First-principles data

According to r2SCAN meta-GGA, orthorhombic InPd4Co (Cmmm) (constrained to the AuPd4In lattice) has a calculated band gap of 0.0 eV.
At the PBEsol+DMFT level, Y2Co4Si3P (P4mm) shows a calculated band gap of 0.0 eV.
In experiments on As2SSe2 (amorphous) at ambient pressure, the optical gap is 1.62 eV (298 K, glass; edge at 15% transmission, 0.178 cm thick (absorption about 8 cm-1), optical transmission). According to HSE06+D3(BJ), monoclinic As2SSe2 (C2/m) (external pressure of 2 GPa) has a calculated band gap of 1.1 eV.
At the optB88-vdW level, monoclinic C7H10O5 (P21) (external pressure of 1 GPa) shows a calculated band gap of 4.5 eV.
According to rev-vdW-DF2, trigonal ScGaN2 (P-3m1) (constrained to the GaAlN2 lattice) has a calculated band gap of 1.9 eV.
According to HSE06 hybrid DFT, In3P2As (I-4m2) has a calculated band gap of 1.0 eV.
According to rev-vdW-DF2, Sn5S7 (P-3m1) (+0.8% biaxial strain in the (0001) plane) has a calculated band gap of 0.0 eV.
At the HSE06 hybrid DFT level, CdZnGeSe4 (I-4) (-4.5% biaxial strain in the (001) plane) shows a calculated band gap of 1.8 eV.
According to AM05, monoclinic SnBa5S6 (C2/m) ((100) plane strained biaxially by +3%, remaining dimensions unchanged) has a calculated band gap of 2.3 eV.
According to PBEsol+D3(BJ), Al5P2As3 (I-4m2) (at 4 GPa) has a calculated band gap of 1.2 eV.
At the DFT-LDA level, SnPb6Si (Amm2) shows a calculated band gap of 0.0 eV.
At the HSE06+D3(BJ) level, triclinic C14H16Cl2N2O6 (P-1) (biaxial ε∥ = +1.2%, (100) plane) shows a calculated band gap of 2.5 eV.
According to HSE06@PBE, MgZnSe2 (P3m1) (+4.5% uniaxial strain along [0001]) has a calculated band gap of 2.4 eV.
At the SCAN level, tetragonal Pd2Ti (I4/mmm) shows a calculated band gap of 0.0 eV.
Experiment gives unstrained ZnTe (phase not stated) a band gap of 2.26 eV (300 K, direct; zincblende and wurtzite not distinguished). According to HSE06@PBE, ZnTe (P63mc) (+1% biaxial strain in the (0001) plane) has a calculated band gap of 2.0 eV.
At the DFT (PBEsol) level, tetragonal B5PBi2Sb2 (I-4m2) shows a calculated band gap of 0.0 eV.